With MACE-MPA-0+D3(BJ) (machine-learned potential), we obtain for anatase-type SnO₂ [I4₁/amd, tetragonal] a formation energy of -1.8 eV/atom. When SnO2 (rutile, P42/mnm) is measured, the formation enthalpy is -138.8 kcal/mol. With PET-OMAD-S (machine-learned potential), we obtain for SnS₂ [P4₂/mnm, tetragonal] a formation energy of -0.3 eV/atom. In the lab, SnS2 (hexagonal, P-3m1) shows a formation enthalpy of -153.6 kJ/mol (298.15 K). With PBEsol, we obtain for SnTiMoSe₆ [Cm, monoclinic] (remark: doubtful: it includes the strain energy of another functional's geometry) a formation energy of -0.6 eV/atom. Calculations on ZrMo2TiSi4 [Pmm2] with LDA yield a formation energy of -0.4 eV/atom.